Calculated properties

At the ωB97M-V//ωB97X-D3(BJ) level, gaseous TiF2Cl (name: chlorodifluorotitanium) (remark: a ground state's spin is unsure) shows a Ti 3d weight in the excess-electron MO of the relaxed anion of 84 %, a Cl 3p weight in the excess-electron MO of the relaxed anion of 7 %, an excess-electron MO fraction outside the free atoms' occupied AO shells (optimized anion) of 7 % and a root-mean-square (RMS) radius of the orbital occupied by the extra electron in the geometry-optimized anion of 1.1 Å. At the rev-vdW-DF2 level, CH2C adsorbed on Si-terminated ZrSi2(021) (axes c < a < b) shows a shortest C-Si distance (adsorbate C, surface Si) of 1.84 Å, a shortest C-Zr distance (adsorbate C, surface Zr) of 2.32 Å, a d(C–C) in the adsorbate of 1.38 Å and a C–H bond length in the adsorbate of 1.10 Å. At the rev-vdW-DF2 level, Al(C2H5)2(acac) adsorbed on Al-terminated θ-CuAl2(001) (acac: acetylacetonate) (remark: this method missed its lab check on binding energies) shows a G_ads (harmonic), 10 Pa, 200 °C of -0.43 eV, a G_ads (harmonic), 10 Pa, 300 °C of -0.09 eV and a G_ads (harmonic), 10 Pa, 400 °C of 0.24 eV. According to r²SCAN+rVV10, a substrate-free Hf₀.₅Zr₀.₅O₂ film 5 cation layers thick, cut parallel to the (010) plane of the antipolar Pbca crystal (indices in the a, b, c = 10.0, 5.2, 5.1 Å setting, Hf/Zr alternating plane by plane, adsorbate-free) (remark: not checked against measurements; the k-mesh can miss a band edge) has an EA (bulk band edge, higher-vacuum-level surface) of 4.61 eV and a χ (bulk CBM, lower-E_vac side) of 3.73 eV. According to transition-state theory on rev-vdW-DF2//r²SCAN+rVV10, the reaction [C6H6N]* + HfCl4 → Cl* + [C6H6N]HfCl3 at a full inhibitor layer of aniline (bound by aniline + OH* → C6H6N* + H2O; 4.2 per nm²), less one molecule per cell, on amorphous HfO₂ surface with an OH density of 6.7 nm⁻² (1.19 nm² periodic slab, gas held at 10 Pa) (remark: not checked against measurements; from a constrained structure, not a true saddle; one patch of a glass that a learned potential made; the products lie above the transition state; with estimated vibrations) has a log10 of the net rate per site in s⁻¹ at 150 °C, ignoring competing reactions of -3.2, a log10 of the net rate per site in s⁻¹ at 250 °C, ignoring competing reactions of -2.9 and a log10 of the net rate per site in s⁻¹ at 350 °C, ignoring competing reactions of -2.7. According to RPBE, a single Zr self-diffusion hop by the vacancy mechanism in orthorhombic AlZr in Cmcm (3.37 Å hop along (1, 0, 0) in fractional coordinates) (remark: not checked against measurements) has a forward hop barrier of 2.29 eV. At the rev-vdW-DF2 level, the reaction Ir(EtCp)(chd)(g) → Ir(s) + 35/4 C(s) + 17/4 CH4(g) (chd: 1,3-cyclohexadiene) (remark: this method missed its lab check, putting depositions too far uphill) shows an electronic contribution to the reaction energy of -5.58 eV, a reaction Gibbs energy at 200 °C with all gaseous species at partial pressures of 1 bar of -7.75 eV, a reaction Gibbs energy at 300 °C with all gaseous species at partial pressures of 1 bar of -8.15 eV and a reaction Gibbs energy at 400 °C with all gaseous species at partial pressures of 1 bar of -8.54 eV. At the r²SCAN+rVV10//rev-vdW-DF2 level, atomic I adsorbed on Ni-terminated δ-Ni2Si(100) (axes b < a < c) (remark: the same calculation in rev-vdW-DF2 missed its lab check) shows an energy of adsorption (negative = exothermic) of -3.24 eV and a formation energy (reference species: HI(g), H₂(g)) of -2.14 eV. At the rev-vdW-DF2 level, gaseous AlC3H11OSi, the monomer of Al2(OSiMe3)2H4 (from the crystal with space group C2/c, 2 formula units per primitive cell) shows a permanent dipole moment of 0.53 D. At the PBE0-D3(BJ) level, the gas-phase reaction InH2(OiPr) → InH + iPrOH shows a magnitude of the imaginary frequency at the transition state of 1322 cm^-1, a transition-state In-H bond length (bond being broken) of 1.775 Å, a transition-state In-O bond length (bond being broken) of 2.175 Å and an internuclear distance of the partially formed O-H bond in the activated complex of 1.498 Å. At the r2SCAN meta-GGA level, interstitial H in amorphous In-Ga-Zn oxide (In:Ga:Zn = 1:4:1) (mean over sites) (remark: a learned potential made the glass; not checked against measurements; some of its traps are shallow in r2SCAN, and may ionise in a larger cell) shows an energy change from the hydride to a hydroxyl with two neighboring trapped electrons at charge -1 of -0.28 eV. At the rev-vdW-DF2 level, a lone Mo atom on otherwise adsorbate-free θ-TaN(0001) with Ta as the outermost layer shows a shortest interatomic distance to Ta at the equilibrium adsorption site (lowest in energy) of 2.57 Å, a height above the topmost atom of the clean surface at the most stable adsorption site of 1.90 Å, a Bader charge at the most stable site of -0.45 e and an absolute value of the Hirshfeld-projected spin moment on the adatom, most stable site of 0.00 μ_B. At the scalar-relativistic r²SCAN level, an isolated Ta⁰–Bi⁰ atom pair (lowest-energy electronic solution found, interaction potential in units of the bare nucleus–nucleus Coulomb energy) (remark: not checked against measurements) shows a Coulomb screening function at an internuclear distance of 0.45 Å of 0.0411, a Coulomb screening function at an internuclear distance of 0.5 Å of 0.0318, a Coulomb screening function at an internuclear distance of 0.6 Å of 0.0197, a Coulomb screening function at an internuclear distance of 0.7 Å of 0.0128, a Coulomb screening function at an internuclear distance of 0.8 Å of 0.00851 and a Coulomb screening function at an internuclear distance of 0.9 Å of 0.00580. According to PBEsol + non-self-consistent spin-orbit coupling on rescaled r²SCAN geometries, an unsupported 0.8-nm-thick nanosheet with (0001) faces, made of hexagonal MoP in P6̄m2 (thickness 5 atomic layers, two Mo-terminated surfaces, plus an ordered top-side N adlayer, areal density 5.5 at./nm², T = 300 K, I ∥ [112̄0]) (remark: not checked against measurements) has a G_ball/W of 4.37 G₀/nm, a ballistic Landauer conductance per cross-sectional area G/A of 0.429 ×10¹⁵ S/m², an area-normalized ballistic conductance relative to bulk of 0.684 and a conductivity ratio σ/σ_bulk assuming equal, constant relaxation times of 0.251. At the scalar-relativistic PBE0 level, an isolated Ru⁰–Xe⁰ atom pair (state: lowest found, energy reference: free atoms) (remark: not checked against measurements) shows an interaction energy at a separation of 2.4 Å of 0.823 eV, an interaction energy at a separation of 2.6 Å of 0.482 eV, an interaction energy at a separation of 2.8 Å of 0.208 eV, an interaction energy at a separation of 3 Å of 0.086 eV and an interaction energy at a separation of 3.25 Å of 0.022 eV. According to binary-encounter-Bethe (BEB) theory on Hartree-Fock orbitals with an ωB97M-V threshold, gaseous (CH2SiH3)2 (name: 1,4-disilabutane) has a peak electron-impact TICS of 13.7 Å². At the RPBE//r²SCAN+rVV10 level, the reaction NH3(g) → NH2* + H* (dissociative adsorption; NH2 goes to the Si atom and H to the Ge atom) at the two atoms of one dimer (bare Si and bare Ge) on clean Si(001)-(2×1) (A = 2.36 nm² per surface cell) (remark: r2SCAN+rVV10 missed its lab check on barriers) shows an activation energy from the adsorbed state of 1.26 eV, a transition-state energy relative to the separated reactants of 0.15 eV and a barrier for the reverse reaction of 1.38 eV. At the ωB97M-V//PBE0-D3(BJ) level, the gas-phase reaction Ga(thd)3 → Ga(thd)2 + thd (thd: 2,2,6,6-tetramethyl-3,5-heptanedionato) (remark: not checked against measurements) shows a bond dissociation enthalpy at 298 K of 445.3 kJ mol⁻¹, a Gibbs free energy of reaction at 298 K and 1 bar of 373 kJ mol⁻¹, a Gibbs free energy of reaction at 500 K and 1 bar of 321 kJ mol⁻¹ and a Gibbs free energy of reaction at 700 K and 1 bar of 270 kJ mol⁻¹. According to r²SCAN+SOC + Boltzmann transport with a constant mean free path, LuCu4Al8 in I4/mmm (r2SCAN structure) (remark: the same calculation in r2SCAN missed its lab check; a component's sign depends on the scattering that is assumed) has a weak-field ordinary Hall coefficient at 295 K with the magnetic field along the a axis of 1.75 ×10⁻¹⁰ m³/C, an ordinary part of the weak-field Hall coefficient at 295 K for H//c (RH < 0 if electron-like) of -0.970 ×10⁻¹⁰ m³/C and an ordinary Hall effect (OHE) coefficient averaged over orientations at 295 K (weak field, negative for electrons) of 0.841 ×10⁻¹⁰ m³/C. According to r²SCAN+rVV10, the reaction Ge2H6(g) → Ge2H5* + H* (dissociative adsorption) at two neighbouring rebonded atoms at a step's foot (bare Si and bare Si) on otherwise H-terminated Si(001)-(2×1) with rebonded SB steps (A = 4.73 nm² per surface cell) has an interatomic distance of the newly created Ge-Si bond in the reaction product of 2.39 Å and an interatomic distance of the newly created H-Si bond in the reaction product of 1.49 Å. According to r2SCAN meta-GGA, an O atom (bonded to 2 In and 1 Ga; 2.73 Å from the defect) at an O vacancy (charge +2; the missing O was bonded to 1 In and 2 Ga; nearest metals Ga at 1.6 Å, Ga at 2.1 Å, In at 2.3 Å, In at 3.3 Å and Zn at 3.6 Å) in a-InGaZnO₄ obtained at a quenching rate of 270 K ps⁻¹ (remark: not checked against measurements; a learned potential made the glass; includes a lasting rearrangement of the glass; without the cell's charged background, about 0.2 eV higher per unit of positive charge; with the core hole its sign may differ) has an initial-state ΔBE(O 1s) vs. the O mean in the defect-free film of -0.23 eV and an initial-state O 1s core-level binding energy shift relative to the same atom in the defect-free structure of 0.03 eV. At the rev-vdW-DF2 level, the splitting of surface-bound CH₂CH into surface-bound CH₂C and one hydrogen adatom on the (001) face of beta-Mo₂N terminated by molybdenum and nitrogen (remark: this method missed its lab check) shows a forward barrier Ea,fwd, referenced to the adsorbed reactant of 0.10 eV. At the RPBE//rev-vdW-DF2 level, CH₃CH₂CHC on Si-terminated CoSi₂(111) (remark: the same calculation in rev-vdW-DF2 missed its lab check) shows a formation energy (reference species: CH₄(g), H₂(g)) of 4.79 eV. According to RPBE//r²SCAN+rVV10, the reaction F(g) → F(surface) on TiN(111), with a full layer of O in the places of the next N, after adsorbing 19.4 F per nm² (surface area of 0.93 nm² per cell) (remark: not checked against measurements; a rebuilt layer, which a real surface needn't reach) has a cumulative average reaction energy up to this coverage, starting from zero of -4.21 eV.